Simulation summary

Crystal  Symmetry  Functional  Remark  Calculated reach of empty surface states into the gap [eV]  Calculated reach of filled surface states into the gap [eV]  Calculated part of the gap that surface states fill [eV]
Zn(IO3)2  P21  a search for surface states (r2SCAN)  -  0.00  0.02  0.02
TlPaO3  Pm-3m  a search for surface states (r2SCAN)  -  0.00  0.00  0.00
Sr3La4O9  Cc  a search for surface states (r2SCAN)  a learned potential puts a cut that couldn't be used 0.19 J/m² lower  1.67  0.32  1.99
cubic BAs  -  a search for surface states (r2SCAN)  -  0.90  0.00  0.90
SrZr2O5  Pnma  a search for surface states (r2SCAN)  may differ on a face or cut of like energy  0.43  0.13  0.57
AgZnInSe3  Cm  a search for surface states (r2SCAN)  may differ on a face or cut of like energy  0.00  0.00  0.00
Pb4SnTeS4  R3m  a search for surface states (r2SCAN)  may differ on a face or cut of like energy; a narrow gap among heavy atoms, without spin-orbit coupling  0.00  0.00  0.00
FeSbSe  P2_1/c  a search for surface states (r2SCAN)  may differ on a face or cut of like energy  0.24  0.25  0.49
GaAl2P3  Cc  a search for surface states (r2SCAN+rVV10)  may differ on a face or cut of like energy  0.49  0.00  0.49
Be2PN3  Cmc2_1  a search for surface states (r2SCAN)  -  0.15  0.18  0.33
MgMoN2  P63/mmc  a search for surface states (r2SCAN)  may differ on a face or cut of like energy  1.05  0.00  0.84
CuZn2GaTe4  I-42m  a search for surface states (r2SCAN+rVV10)  may differ on a face or cut of like energy  0.00  0.00  0.00
Sr3Ge2O7  I4/mmm  a search for surface states (r2SCAN)  -  0.00  0.00  0.00
Bi2Ga4O9  Pbam  a search for surface states (r2SCAN)  may differ on a face or cut of like energy; the crystal distorts in a learned potential  0.00  0.34  0.34
Ga2GeTe  I-42d  a search for surface states (r2SCAN)  may differ on a face or cut of like energy  0.00  0.00  0.00
Cu3TaTe4  P-43m  a search for surface states (r2SCAN+rVV10)  -  0.07  0.00  0.07
AlSiTe  R-3m  a search for surface states (r2SCAN)  -  0.00  0.00  0.00
Tl2CdSnTe4  I-42m  a search for surface states (r2SCAN)  may differ on a face or cut of like energy; a narrow gap among heavy atoms, without spin-orbit coupling  0.00  0.00  0.00
CdP4  P2_1/c  a search for surface states (r2SCAN)  -  0.00  0.00  0.00
SiTe  Cmc2_1  a search for surface states (r2SCAN+rVV10)  -  0.00  0.00  0.00
alpha-Dy2S3  -  a search for surface states (r2SCAN+rVV10)  may differ on a face or cut of like energy; 4f levels left out  0.00  0.01  0.01
MgCdSn2As4  I-4  a search for surface states (r2SCAN+rVV10)  may differ on a face or cut of like energy  0.00  0.00  0.00
BaAg2GeS4  I-42m  a search for surface states (r2SCAN)  may differ on a face or cut of like energy  0.00  0.00  0.00
PtAsP  P2_13  a search for surface states (r2SCAN)  -  0.38  0.30  0.68
ScInO3  R3c  a search for surface states (r2SCAN)  -  0.22  0.70  0.92
MgZrN2  I4_1/amd  a search for surface states (r2SCAN)  may differ on a face or cut of like energy  0.00  0.33  0.33
Ag2AlBSe4  I-4  a search for surface states (r2SCAN+rVV10)  -  0.00  0.00  0.00
double perovskite Nd2MgTiO6  -  a search for surface states (r2SCAN)  may differ on a face or cut of like energy; 4f levels left out  0.00  0.52  0.52
Ca2Ta2O7  Fd-3m  a search for surface states (r2SCAN)  a learned potential puts a cut that couldn't be used 0.16 J/m² lower  0.16  0.38  0.54
Al2SiTe  I-42d  a search for surface states (r2SCAN+rVV10)  may differ on a face or cut of like energy  0.38  0.01  0.39
SrPbGeO4  P212121  a search for surface states (r2SCAN)  -  0.00  0.46  0.47
Ag2ZnGeTeS3  Cm  a search for surface states (r2SCAN+rVV10)  may differ on a face or cut of like energy; a narrow gap among heavy atoms, without spin-orbit coupling  0.00  0.00  0.00